r2SCAN gives an ordered alloy with V substituting for 1 of 16 Ru atoms in Ru (space group P6<sub>3</sub>/mmc) (Ru<sub>15</sub>V (P-6m2), uncharged cell, stretched in the [0001] direction with all other strains free to relax) a volume change at 1% tensile strain of 0.5 %, a volume change at 2.5% tensile strain of 1.4 %, a volume change at 5% tensile strain of 3.0 %, a volume change at 7.5% tensile strain of 4.6 %, a volume change at 8.8% tensile strain of 5.4 % and a volume change at 10% tensile strain of 6.2 %.

r2SCAN predicts that Al<sub>3</sub>Sc intermetallic (space group Pm-3m) (L1_2 structure, at 8 GPa hydrostatic pressure, uniaxial tension along [100], other stresses relaxed, stress and strain measured from the pressurized state) (remark: past the first instability in r2SCAN) has a volume change at 32.5% tensile strain of 21.0 %, a volume change at 35% tensile strain of 22.4 %, a volume change at 37.5% tensile strain of 24.0 %, a volume change at 40% tensile strain of 25.9 %, a volume change at 42.5% tensile strain of 27.7 % and a volume change at 45% tensile strain of 29.6 %.

r2SCAN gives CuBe intermetallic (space group Pm-3m) (under (110)[1-11] shear, all other stress components relaxed) (remark: the structure may change to another form before the highest stress) a volumetric strain at a shear strain of 20.1% of 1.1 %, a volumetric strain at a shear strain of 21% of 1.2 %, a volumetric strain at a shear strain of 24.5% of 1.5 %, a volumetric strain at a shear strain of 26.2% of 1.7 % and a volumetric strain at a shear strain of 28% of 1.8 %.

r2SCAN gives WC (space group P-6m2) (WC-type structure, in compression along [2-1-10], other stresses relaxed) a ΔV/V<sub>0</sub> at a compressive strain of 0.8% of -0.5 %, a ΔV/V<sub>0</sub> at a compressive strain of 2% of -1.2 %, a ΔV/V<sub>0</sub> at a compressive strain of 4% of -2.4 %, a ΔV/V<sub>0</sub> at a compressive strain of 6% of -3.7 %, a ΔV/V<sub>0</sub> at a compressive strain of 8% of -4.9 % and a ΔV/V<sub>0</sub> at a compressive strain of 10% of -6.4 %.